First-principles data

With DFT (r2SCAN), we obtain for Sr3MgPd3 (space group Cmcm) a lattice parameter along the a axis of 4.449 angstrom, a lattice parameter b of 11.30 angstrom, a unit-cell edge length c of 14.61 angstrom, a density ρ of 5.487 g/cc, an average nearest-neighbor distance of 2.914 angstrom and a mean bond length at the Mg site for 4-fold coordination of 2.691 angstrom.
With hybrid DFT (HSE06), we obtain for Sr2Ag2ZrSe3S2 (space group C2/m) a mean bond length at the S site for 2-fold coordination of 2.637 angstrom and a mean bond length at the Se site for 2-fold coordination of 2.627 angstrom.
Calculations on a neutral As-on-In antisite defect (As_In) (next to 4 P) in As3Ga5In3P5 (space group Pmm2) (32-atom cell) with DD-r2SCANH yield a calculated largest energy gap near the Fermi level of 0.757 eV and a calculated ε(lowest unoccupied) − ε(highest occupied) of 0.757 eV.
Calculations on a neutral Ga vacancy (V_Ga) in GaNi4SbZr2 (space group P-3m1) (32-atom cell) with DFT (LDA) yield a near-Fermi-level density of states (DOS, window half-width ≈ 0.4 eV) of 0.633 states/eV per atom.
Calculations on a neutral Ir self-interstitial (Ir_i) in Al5Ir (space group I4/mcm) (48-atom cell) with rev-vdW-DF2 yield a near-Fermi-level density of states (DOS, window half-width ≈ 0.4 eV) of 0.282 states/eV per atom.
With MS-PBEl, we obtain for As2CaSb2Sr7 (space group Immm) (close pair) a near-Fermi-level density of states (DOS, window half-width ≈ 0.4 eV) of 0.460 states/eV per atom.
Calculations on a (100)-cut slab of CGe2Mo2Y2 (about 9 Å thick (on the ordered crystal's own axes), with Nb for the outermost Mo) with DFT (PBEsol) yield a near-Fermi-level density of states (DOS, window half-width ≈ 0.2 eV) of 0.662 states/eV per atom.
Calculations on AlCuPt (space group P-3m1) with MACE-MPA-0 (machine-learned potential) yield a cell volume per atom of 13.9 Å³/atom.
With hybrid DFT (HSE06), we obtain for Hg3MgTe5Zn(11-20) surface (space group R3m) (4.5 Å film) a calculated E_g^dir of 2.379 eV.
Calculations on Pd substituting for Pt in PtAg2Cu3 (space group Cm) (1 in 9) with DFT (PBEsol) yield a near-Fermi-level density of states (DOS, window half-width ≈ 0.4 eV) of 0.326 states/eV per atom.
Calculations on the (100) surface of Hf2RuAu6 (space group C2/m) (12.0 Å film) with BLYP yield a near-Fermi-level density of states (DOS, window half-width ≈ 0.2 eV) of 0.465 states/eV per atom.
With DFT (PBEsol), we obtain for a two-dimensional (2D) nanosheet of SSb4Te5 (space group Cm) (1 layer) (remark: doubtful: it includes the strain energy of another functional's geometry) an enthalpy of formation of -0.10 eV/atom.
Calculations on Br2GeI2Rb2(0 0 1) surface (space group I4/mmm) (9.1 Å film) with hybrid DFT (HSE06) yield a CBM depth below vacuum of 3.30 eV.
Calculations on Sc3CAs (space group Cmcm) with r2SCAN+SOC (remark: doubtful: it includes the strain energy of another functional's geometry) yield an enthalpy of formation of -1.06 eV/atom.
With hybrid DFT (HSE06), we obtain for Mg4NbPd5(1 1 0) surface (space group P4/mmm) (8.3 Å film) a near-Fermi-level density of states (DOS, window half-width ≈ 0.2 eV) of 0.422 states/eV per atom.
Calculations on MoV8(1 0 1) surface (space group I4/mmm) (8.5 Å film) with N12 yield a calculated energy gap of 0.00 eV.
Calculations on AlAs2In2N(1 0 0) surface (space group I-4m2) (7.9 Å film) with r2SCAN+D3(BJ) yield a surface energy of 0.85 J/m2.
With HSE12s, we obtain for a neutral Ge vacancy (V_Ge) in Ge2Si6TaTi3 (space group C222) (24-atom cell) a near-Fermi-level density of states (DOS, window half-width ≈ 0.4 eV) of 0.330 states/eV per atom.
With hybrid DFT (HSE06), we obtain for C7Hf5Ta2 (space group P-1) a near-Fermi-level density of states (DOS, window half-width ≈ 0.4 eV) of 0.158 states/eV per atom.
Calculations on Cs3O4Pt(1 0 0) surface (space group I4/mmm) (13.5 Å film) with hybrid DFT (HSE06) yield a calculated energy gap of 0.00 eV.
Calculations on Al6Ni3Pt (space group P3m1) with EAM (force field) yield a VRH shear modulus G of 11.37 GPa, an isotropic Young's modulus in the Voigt–Reuss–Hill (VRH) scheme of 32.59 GPa, a second-order elastic constant C11 of 103.3 GPa, a second-order elastic constant C12 of 95.28 GPa, a second-order elastic constant C13 of 54.37 GPa and a second-order elastic constant C33 of 122.1 GPa.
With DFT (r2SCAN), we obtain for the (110) surface of LaYRuPd (space group F-43m) (4.9 Å film) a calculated energy gap of 0.00 eV.
With DFT (r2SCAN), we obtain for Au5GeZn4 (space group P4/mmm) a lattice parameter along the a axis of 3.222 angstrom and a unit-cell edge length c of 15.57 angstrom.
Calculations on Al2Co2Ni3(1 1 0) surface (space group C2/m) (9.8 Å film) with DFT (r2SCAN) (remark: doubtful: it includes the strain energy of another functional's geometry) yield a surface energy of 2.45 J/m2.